Simulation summary

Formula & Symmetry & Functional & Magnetic moment [μB per atom] \\
\hline
GeTeSe4 & R-3m & r²SCAN+rVV10 & 0.00 \\
orthorhombic ordered Cs$_{0.4}$K$_{0.2}$Li$_{0.4}$I & Pnma, No. 62 & r2SCAN & 0.00 \\
orthorhombic La$_3$Zr$_5$Ta$_2$ & Pmmn, No. 59 & r2SCAN & 0.00 \\
orthorhombic Ge$_2$MoO$_7$ & I2$_1$2$_1$2$_1$, No. 24 & r2SCAN & 0.00 \\
monoclinic FeS (iron(II) sulfide) & C2/c, No. 15 & r2SCAN & 0.00 \\
orthorhombic LaHfCoSi & Amm2, No. 38 & r2SCAN & 0.41 \\
tetragonal (CH$_4$ON$_2$)$_2$(As$_4$O$_6$) & P4$_2$/nmc, No. 137 & HSE06+D3 & 0.00 \\
tetragonal PtSnO & P4/nmm, No. 129 & r²SCAN+rVV10 & 0.00 \\